Simulation summary

HfTiC₂ in R3̄m, No. 166 / DFT (PBE) / cell volume per atom: 11.4 A^3/atom